First-principles data

1. RuTiP in P31m, Te incorporated on the P sublattice (next to 6 Ru and 3 Ti), 1 in 9: MS0 (remark: doubtful: it includes the strain energy of another functional's geometry) substitution energy 2.34 eV
2. Cd<sub>2</sub>Ge<sub>2</sub>P<sub>3</sub>As in C2: PBEsol V/N 22.8 A^3/atom
3. YAlO3 in Pnma, B substituting for Al, 1 in 8: HSE06 substitution energy 3.57 eV
4. GaTaO4 in Pnc2, neutral O interstitial, 24-atom cell, from the pure elements: AM05 (remark: doubtful: it includes the strain energy of another functional's geometry) formation enthalpy 1.71 eV